| Formula | Space group | Theory | Result |
|---|---|---|---|
| Na4USe5 | I4/m | r2SCAN+rVV10 | energy spacing of the two uppermost valence bands 0.14 eV |
| RbCu2(CN)3·H2O | P21/c | r2SCAN+rVV10 | minimum O–H interatomic distance 0.97 Å; minimum C–N interatomic distance 1.17 Å; minimum Cu–C interatomic distance 1.86 Å; minimum Rb–O interatomic distance 2.89 Å |
| BaPt2In | P6_3/mmc | r²SCAN | absorption cross section per unit volume of a small sphere in water from 400 to 700 nm 25 μm²/μm³; absorption cross section per unit volume of a small sphere in water from 700 to 1350 nm 5.8 μm²/μm³ |
| Ba2SrGaO | P4/mmm | r2SCAN+rVV10 | O 2p electron count per atom (filled states) 5.3; O 2p-band center vs. EF (occupied states) -3.96 eV |
| CsRb2HgF6 | P2_1/c | r²SCAN | mh* (∥ b) 20 m_0; hole effective mass along the a axis 24 m_0 |
| NbMo3Fe8 | P3m1 | r²SCAN | computed band gap 0.00 eV |
| Cu6OF11 | P1 | r²SCAN | me* along a 2.2 m_0; conduction-band effective mass at 27° from [1−1−1] 49 m_0 |
| La2Ni6ZnGe | C2/m | r²SCAN | formation energy from the elements -0.34 eV per atom |